We ran DD-PBE0 on HSE06 geometries on a complex of the hydrogen interstitial and a beryllium atom occupying a boron lattice site (H_i–Be_B) in c-boron nitride (charge -1, spin 1/2, about C3v symmetry, nucleus: N with 4 B at 1.56 to 1.58 Å, 3.09 Å from the atom with the most spin, mean of 3 alike) (remark: this charge is never the stable one) and found that its isotropic ¹⁴N hyperfine coupling a is 8.12 MHz, its axial ¹⁴N hyperfine coupling b (A∥ = a + 2b) is 0.21 MHz, its quadrupole coupling eQVzz/h of ¹⁴N is -0.06 MHz and its net spin on the atom (in its Voronoi cell) is 0.004 electrons.
We ran HSE06 on a complex of an aluminum vacancy and a zirconium atom occupying an aluminum lattice site (V_Al–Zr_Al) in 2H-aluminum nitride (charge -1, spin 1/2, about C1 symmetry, nucleus: N with 3 Al at 1.87 to 1.89 Å, with the most spin) and found that its isotropic ¹⁴N hyperfine coupling a is 29.0 MHz, its axial ¹⁴N hyperfine coupling b (A∥ = a + 2b) is 37.8 MHz, its quadrupole coupling eQVzz/h of ¹⁴N is 5.54 MHz, its field-gradient asymmetry η is 0.03, its net spin on the atom (in its Voronoi cell) is 0.837 electrons and its net s spin on the atom (in its PAW sphere) is 0.021 electrons.
When a complex of a boron atom occupying a gallium lattice site and an arsenic atom occupying a nitrogen lattice site (B_Ga–As_N) in wurtzite gallium(III) nitride in P63mc, hexagonal (charge +1, spin 1/2, about Cs symmetry, nucleus: N with 4 Ga at 1.93 to 1.96 Å, 3.38 Å from the atom with the most spin, mean of 2 alike) is calculated with PBEsol on HSE06 geometries, the isotropic ¹⁴N hyperfine coupling a is 3.13 MHz, the axial ¹⁴N hyperfine coupling b (A∥ = a + 2b) is 1.97 MHz, the quadrupole coupling eQVzz/h of ¹⁴N is 0.37 MHz and the net spin on the atom (in its Voronoi cell) is 0.039 electrons.